Formula	Space group	Case	Theory	Result
VNbSi(001) surface	Pnma	11.8 Å slab	DFT (PBEsol)	electronic density of states near the Fermi level (within about 0.2 eV) 0.645 states/eV per atom
Al5Co4Ta	P4/mmm	-	MACE-MPA-0 (machine-learned potential)	formation energy per atom -0.54 eV/atom
Zn3Ni2Nb	P4/mmm	-	DFT (PBEsol)	electronic density of states near the Fermi level (within about 0.4 eV) 0.546 states/eV per atom
BiSnAu3In4	P3m1	Ga incorporated on the In sublattice (site 4 of 4), 1-in-16 replacement	DFT (PBEsol)	electronic density of states near the Fermi level (within about 0.4 eV) 0.362 states/eV per atom
Al5Cu	Pmmm	-	HSE06 hybrid DFT	theoretical Eg 0.00 eV
SmTlTe2	R-3m	-	HSE06 hybrid DFT	maximum spin magnetic moment on a single atom 5.059 Bohr magnetons
HfNiAuAl	P-3m1	(10-10) surface, 3.7 Å film	MACE-MPA-0 (machine-learned potential)	surface energy 1.96 J m-2
InAgNi2	P-3m1	-	N12	electronic density of states near the Fermi level (within about 0.4 eV) 0.823 states/eV per atom